Computed values

Compound  Case  Theory  Remark  Result
unsupported (001) nanosheet comprising 6 cationic layers of orthorhombic Pca21-Hf0.5Zr0.5O2  polar axis c, Hf and Zr in alternate planes, with 3 H2O taken up on each face and 1 × (H⁺ taken off on the positive face and H⁺ added on the negative face) per 26 Å² cell  r2SCAN+rVV10  not checked against measurements; rough, as the bare film leaves this phase  reaction energy ΔE_rxn for H2O uptake (per cell, bare-film reference, negative if downhill) -8.227 eV
freestanding ZrO2 membrane with (001) faces and 2 cation layers, derived from the tetragonal P42/nmc polymorph  indexed on a 3.6 × 3.6 × 5.2 Å cell, with 2 H2O taken up on each face per 26 Å² cell  LDA on r2SCAN+rVV10 geometries  the same calculation in r2SCAN+rVV10 missed its lab check; the film left that phase as it relaxed, and what it became depends on the search  binding energy per adsorbed H2O relative to the pristine film (negative for favorable binding) -1.756 eV
a free-standing (001) film of 6 cation layers cut from polar orthorhombic (Pca21) HfO2  polar axis c, with 2 H2O taken up on each face per 26 Å² cell, faces named by its polarization as cut  LDA on r2SCAN+rVV10 geometries  the same calculation in r2SCAN+rVV10 missed its lab check; the film left that phase as it relaxed, and what it became depends on the search; rough, as the bare film leaves this phase  binding energy per adsorbed H2O relative to the pristine film (negative for favorable binding) -2.075 eV
freestanding (0001)-oriented film of wurtzite ZnO (P63mc, 2 cation layers thick)  2×2 cell, with 1 × (O²⁻ added on the positive face and O²⁻ taken off on the negative face) per 36 Å² cell, faces named by its polarization as cut  one-shot HSE06 on r2SCAN+rVV10 orbitals and geometries  not checked against measurements; the film left that phase as it relaxed, and what it became depends on the search; the phase may yet survive in DFT; rough, as the bare film leaves this phase  energy change ΔE on adding charges to the faces of the bare film, per pair (negative if exothermic) -0.057 eV
freestanding (0001)-oriented film of wurtzite AlN (P63mc, 2 cation layers thick)  2×2 cell, with 3 × (F⁻ added on the positive face and H⁺ added on the negative face) per 33 Å² cell  one-shot HSE06 on r2SCAN+rVV10 orbitals and geometries  not checked against measurements; rough, as the bare film leaves this phase  ΔE per surface charge pair added by HF uptake, vs. the bare slab (negative if favorable) -1.967 eV